DFT results

Cu (space group Fm3̄m, no. 225), (111) cleavage through a layer of interstitial H, 2 H per primitive in-plane unit cell (planar density 36.17 × 10¹⁴ cm⁻²), electrically neutral cell, fracture plane between layers originally 2.06 Å apart
functional: r2SCAN meta-GGA
remark: the guests by themselves already part the crystal
rigid separation energy in the large-separation limit: 0.108 J/m2

Al (space group Fm3̄m, no. 225), brittle cleavage along a (111) sheet of Mn solutes occupying Al lattice sites, Γ_Mn = 3.63 nm⁻² (1 per 4 primitive 2D cells), cell charge q = 0, cleaved between atomic planes spaced by 2.30 Å
functional: r2SCAN meta-GGA
unrelaxed separation energy at an opening displacement of 0.25 Å: 0.162 J/m2
unrelaxed separation energy at an opening displacement of 0.45 Å: 0.427 J/m2
unrelaxed separation energy at an opening displacement of 0.51 Å: 0.514 J/m2
unrelaxed separation energy at an opening displacement of 0.65 Å: 0.714 J/m2
unrelaxed separation energy at an opening displacement of 0.9 Å: 1.029 J/m2
unrelaxed separation energy at an opening displacement of 1.4 Å: 1.463 J/m2

Si (space group Fd3̄m, no. 227), brittle cleavage along a (111) sheet of Zn solutes occupying Si lattice sites, Γ_Zn = 1.95 nm⁻² (1 per 4 primitive 2D cells), cell charge q = 0, cleaved between atomic planes spaced by 2.36 Å
functional: r2SCAN meta-GGA
unrelaxed separation energy at an opening displacement of 0.25 Å: 0.235 J/m2
unrelaxed separation energy at an opening displacement of 0.45 Å: 0.601 J/m2
unrelaxed separation energy at an opening displacement of 0.59 Å: 0.885 J/m2
unrelaxed separation energy at an opening displacement of 0.65 Å: 1.008 J/m2
unrelaxed separation energy at an opening displacement of 0.9 Å: 1.498 J/m2
unrelaxed separation energy at an opening displacement of 1.4 Å: 2.273 J/m2

Co (space group Fm3̄m, no. 225), cleavage along the (111) plane, bulk interplanar distance at the cut d = 2.00 Å
functional: DFT (PBEsol)
unrelaxed separation energy at an opening displacement of 0.15 Å: 0.166 J/m2
unrelaxed separation energy at an opening displacement of 0.3 Å: 0.555 J/m2
unrelaxed separation energy at an opening displacement of 0.45 Å: 1.053 J/m2
unrelaxed separation energy at an opening displacement of 0.55 Å: 1.411 J/m2
unrelaxed separation energy at an opening displacement of 0.6 Å: 1.589 J/m2
unrelaxed separation energy at an opening displacement of 0.8 Å: 2.279 J/m2